Compound & Symmetry & Case & Functional & Remark & Result & experiment \\
\hline
(102) melilite-type MnBa2Si2O7 surface & - & - & r2SCAN & perhaps lowered by a distortion & specific surface energy 0.92 J/m^2 & - \\
GeSiO4 & No. 152 & - & r2SCAN & - & ρ 3.50 g cm⁻³; energy relative to the most stable decomposition products 41 meV atom⁻¹; E_coh 5.70 eV atom⁻¹ & - \\
tetragonal GeS2 & No. 122 & - & r2SCAN+rVV10 & - & ρ 3.25 g cm⁻³; energy relative to the most stable decomposition products -118 meV atom⁻¹; E_coh 3.80 eV atom⁻¹ & GeS2 (orthorhombic, Fdd2): density = 2.94 g/cm³ (287 K); GeS2 (phase not stated): cohesive energy = 3.63 eV per atom (heats of formation) \\
Sr4BaO5 & No. 166 & - & r2SCAN & - & area-weighted mean surface energy from the Wulff construction 0.54 J/m^2; percentage area of the main crystallographic form in the equilibrium habit 100 %; equilibrium morphology flatness 1; elongation of the equilibrium crystal shape 1; ECS sphericity 0.81; E_f of a 5 nm nanoparticle -2.827 eV atom⁻¹ & - \\
ZrAg2Se3 & No. 12 & - & DD-r2SCANH with spin-orbit coupling & - & excess of the smallest direct bandgap over the fundamental bandgap at the DD-r2SCANH level 0.04 eV & - \\
Tl2MnCl4 & I4/mmm & (112) surface & r2SCAN+rVV10 & - & specific surface energy 0.32 J/m^2 & - \\
Pt9Sc2Sb & No. 123 & - & r2SCAN+rVV10 & - & magnetic moment 0.00 μB per atom & - \\
(10-11) Zn3RhMg2 surface & No. 166 & - & r2SCAN & - & specific surface energy 1.29 J/m^2 & - \\
Gd3YO6 & Ia-3 & neutral O vacancy, O-rich & r2SCAN & - & energy of formation 6.85 eV & - \\
Ca2ZrO4 & Pbam & - & r2SCAN+rVV10 & - & E_form -3.56 eV atom⁻¹ & - \\
Mg3Rh2Cd3 & R3m & (11-26) surface & r2SCAN & - & specific surface energy 1.05 J/m^2 & - \\
Sc23HoBa24O60 & No. 6 & - & HSE06 & 4f levels left out & calculated VBM–CBM gap 4.17 eV & - \\